Calculated properties

[r²SCAN+rVV10] SiO2(101) (α-cristobalite, 4.9 single silanols/nm²), band of the O-H stretch of weakly hydrogen-bonded OH bonded to Si (the higher in wavenumber of 2 such; 2 modes per cell) at the reacting site after the step O-MoOCl3* + H → O-MoOCl2* + HCl (earlier: MoOCl4 binds at O-H and loses Cl as HCl), 1.6 nm² supercell (remark: not checked against measurements; the product may have lower forms): IR intensity per cell with the field normal to the surface = 27 km/mol
[transition-state theory on RPBE//r²SCAN+rVV10] pristine Ta(110) surface, etch step CF4(g) → CF (on 3 Ta) + 3 F (each on 3 Ta) (CF4 breaking its C-F bond), surface unit cell of 1.23 nm² (remark: not checked against measurements): log10 of the reaction rate per free site (s⁻¹) from the gas at 1 Torr and 25 °C = -19.1, log10 of the reaction rate per free site (s⁻¹) from the gas at 1 Torr and 250 °C = -9.4, log10 of the reaction rate per free site (s⁻¹) from the gas at 1 Torr and 600 °C = -4.0
[LAK on r²SCAN geometries] amorphous oxide of In and Ga in the atomic ratio 2:1, O atom (bonded to 3 In and 1 Ga; to 3 In without the defect; 3.63 Å from the defect) at two interstitial H from a split H2 (charge 0; as one H on metal and a hydroxyl; the metals nearest to either H are In at 1.8 Å, Ga at 2.6 Å, In at 2.7 Å, In at 2.7 Å and In at 2.8 Å) (remark: such values missed their lab check; a learned potential made the glass): ¹⁷O quadrupole coupling constant (C_Q) = 2.99 MHz
[RPBE on r²SCAN geometries] TiB2 (P6/mmm), Bi migration by the vacancy mechanism, on Ti's site, paired with a vacancy of Ti (remark: not checked against measurements; an upper bound; activation energies built on it missed their lab check): activation energy for migration within the (001) plane = 5.39 eV, upper-bound activation energy for migration in three dimensions = 8.30 eV, E_saddle,max (solute hops) − E_min (solute–vacancy pair) = 1.05 eV